Calculated properties

* Zr6Nb2O17 [C2, monoclinic]: r2SCAN density 6.18 g/cm³, energy above competing phases 20 meV/atom, cohesive energy 7.30 eV/atom
* Co4Ge3As [P-1, triclinic]: r2SCAN density 8.42 g/cm³, energy above competing phases 16 meV/atom, cohesive energy 4.30 eV/atom, states at Fermi level 0.16 per eV per atom
* BiSeI [P321]: rev-vdW-DF2 density 6.32 g/cm³, energy above competing phases 20 meV/atom; vs measured: BiSeI (Pnma): density 7.16 g/cm³ (298 K, X-ray)
* SrAgGa6 [P4/mmm]: r2SCAN density 6.29 g/cm³, energy above competing phases 9 meV/atom, cohesive energy 3.00 eV/atom, states at Fermi level 0.26 per eV per atom